crystal; system; theory; remark; binding energy of H relative to interstitial H at 6.3 Å into the amorphous In3GaZn2O8, positive for bound, EF at the a-In3GaZn2O8 VBM [eV]; binding energy versus interstitial H 6.3 Å into amorphous In3GaZn2O8, positive if bound, EF at the center of the a-In3GaZn2O8 band gap [eV]; binding energy of H relative to interstitial H at 6.3 Å into the amorphous In3GaZn2O8, positive for bound, EF at the a-In3GaZn2O8 CBM [eV]
substitutional tungsten (W_In) with additional hydrogen near the a-HfO2/a-In3GaZn2O8 heterointerface; 1.3 Å from interface 1 on the amorphous In3GaZn2O8 side; HSE; "one site in one model; includes a wider rearrangement of the stack; its depth differs with its charge; not checked against measurements"; -0.07; -0.07; -0.07